Compound  Symmetry  System  Theory  Remark  Energy of substitution [eV]
Y4P3Se  I4/mmm  Hf_Y defect (next to 5 P and 1 Se), on 1 of 16 sublattice sites  DFT (LDA)  doubtful: it includes the strain energy of another functional's geometry  1.23